Crystal & Theory & Shortest adsorbate-to-substrate P–Co bond distance [angstrom] & Shortest adsorbate-to-substrate P–Al bond distance [angstrom] & Internal O-P bond length of the adsorbate [angstrom] \\
\hline
PO on the Al/Co-terminated (110) surface of CoAl & rev-vdW-DF2 & 2.10 & 2.65 & 1.49 \\